Computed values

Task: estimate the r2SCAN result for the (110) cubic thallium hexafluorogermanate surface (space group #225) (film 6.0 angstroms in thickness).
Answer: mean nearest-neighbour distance 2.033 Å, z$_{max}$ − z$_{min}$ of the slab's atomic positions 5.185 Å and minimum interatomic distance 1.794 Å

Task: estimate the r2SCAN+D3(BJ) result for a free-standing 2D crystal of monoclinic VSCl (space group #12) (1L).
Answer: mean nearest-neighbour distance 2.352 Å, geometric thickness (center to center of the outermost atoms) 2.922 Å, cell length a 3.465 Å and unit-cell edge length b 5.885 Å

Task: estimate the r2SCAN result for the (100) monoclinic TiNbCN surface (space group #12) (film 8.7 angstroms in thickness).
Answer: mean nearest-neighbour distance 2.081 Å, z$_{max}$ − z$_{min}$ of the slab's atomic positions 6.768 Å and minimum interatomic distance 1.945 Å

Q: What does r2SCAN give for the (11$\bar{2}$0) hexagonal BaCaNi$_{4}$Ge$_{2}$ surface (space group #187) (film 6.1 angstroms in thickness)?
A: The mean nearest-neighbour distance is 2.482 Å, the z$_{max}$ − z$_{min}$ of the slab's atomic positions is 5.122 Å and the minimum interatomic distance is 2.290 Å.

Q: What does r2SCAN give for the (100) triclinic SrCl$_{4}$ surface (space group #2) (film 10.2 angstroms in thickness)?
A: The mean nearest-neighbour distance is 2.489 Å, the z$_{max}$ − z$_{min}$ of the slab's atomic positions is 9.055 Å and the minimum interatomic distance is 2.073 Å.

Q: What does r2SCAN give for the (11$\bar{2}$0) rhombohedral NaRhSe$_{2}$ surface (space group #166) (film 3.8 angstroms in thickness)?
A: The mean nearest-neighbour distance is 2.538 Å, the z$_{max}$ − z$_{min}$ of the slab's atomic positions is 2.380 Å and the minimum interatomic distance is 2.404 Å.

Task: estimate the r2SCAN result for the (001) monoclinic Pd$_{3}$PtGe$_{2}$ surface (space group #15) (film 3.8 angstroms in thickness).
Answer: mean nearest-neighbour distance 2.468 Å, z$_{max}$ − z$_{min}$ of the slab's atomic positions 2.168 Å and minimum interatomic distance 2.440 Å

Q: What does r2SCAN give for the (110) surface of ZrPtZnIn (space group F-43m) (9.3 Å film)?
A: The mean nearest-neighbour distance is 2.738 Å, the z$_{max}$ − z$_{min}$ of the slab's atomic positions is 8.198 Å and the minimum interatomic distance is 2.665 Å.